Task: estimate the r²SCAN with spin–orbit coupling result for Ga1 Na1 Te2 (I4/mcm).
Answer: valence-band spin splitting Δ_v 0.00 meV, linear-in-k valence-band spin-splitting parameter 0.00 eV Å, conduction-electron spin splitting 0.00 meV and conduction-band spin-splitting coefficient α 0.00 eV Å

Q: What does r²SCAN with spin–orbit coupling give for Hg1 I4 Sr2 (R-3m)?
A: The valence-band spin splitting Δ_v is 0.00 meV, the linear-in-k valence-band spin-splitting parameter is 0.00 eV Å, the conduction-electron spin splitting is 0.00 meV and the conduction-band spin-splitting coefficient α is 0.00 eV Å.

Task: estimate the r²SCAN with spin–orbit coupling result for Cs5 F3 H2 (C2/m).
Answer: valence-band spin splitting Δ_v 0.00 meV, linear-in-k valence-band spin-splitting parameter 0.00 eV Å, conduction-electron spin splitting 0.00 meV and conduction-band spin-splitting coefficient α 0.00 eV Å

Q: What does r²SCAN with spin–orbit coupling give for Li2PbPdCl8 (P-1)?
A: The valence-band spin splitting Δ_v is 0.00 meV, the linear-in-k valence-band spin-splitting parameter is 0.00 eV Å, the conduction-electron spin splitting is 0.00 meV and the conduction-band spin-splitting coefficient α is 0.00 eV Å.

Q: What does r²SCAN with spin–orbit coupling give for C6H16F6N2OTi (P-1)?
A: The valence-band spin splitting Δ_v is 0.00 meV, the linear-in-k valence-band spin-splitting parameter is 0.00 eV Å, the conduction-electron spin splitting is 0.00 meV and the conduction-band spin-splitting coefficient α is 0.00 eV Å.

Q: What does r²SCAN with spin–orbit coupling give for Fr2TeS2 (Cmc21)?
A: The valence-band spin splitting Δ_v is 4 meV, the linear-in-k valence-band spin-splitting parameter is 0.06 eV Å and the conduction-electron spin splitting is 53 meV.

Task: estimate the r²SCAN with spin–orbit coupling result for ordered Sn0.5Ge0.5S (Pmn21).
Answer: valence-band spin splitting Δ_v 0.00 meV and conduction-electron spin splitting 72 meV

Task: estimate the r²SCAN with spin–orbit coupling result for ordered K0.5Na1.5AgAs (Pm).
Answer: valence-band spin splitting Δ_v 0.00 meV, conduction-electron spin splitting 0.00 meV and conduction-band spin-splitting coefficient α 0.20 eV Å

Task: estimate the r²SCAN with spin–orbit coupling result for CsLiTlBr3 (P21/m).
Answer: valence-band spin splitting Δ_v 0.00 meV, linear-in-k valence-band spin-splitting parameter 0.00 eV Å, conduction-electron spin splitting 0.00 meV and conduction-band spin-splitting coefficient α 0.00 eV Å

Task: estimate the r²SCAN with spin–orbit coupling result for ordered Hg0.5Zn0.5O (Pna21).
Answer: valence-band spin splitting Δ_v 0.00 meV and conduction-electron spin splitting 0.00 meV

Task: estimate the r²SCAN with spin–orbit coupling result for SrPb2UO8 (Cmmm).
Answer: valence-band spin splitting Δ_v 0.00 meV, linear-in-k valence-band spin-splitting parameter 0.00 eV Å, conduction-electron spin splitting 0.00 meV and conduction-band spin-splitting coefficient α 0.00 eV Å

Q: What does r²SCAN with spin–orbit coupling give for Br1 Ga1 P1 (R-3m)?
A: The valence-band spin splitting Δ_v is 0.00 meV, the linear-in-k valence-band spin-splitting parameter is 0.00 eV Å, the conduction-electron spin splitting is 0.00 meV and the conduction-band spin-splitting coefficient α is 0.00 eV Å.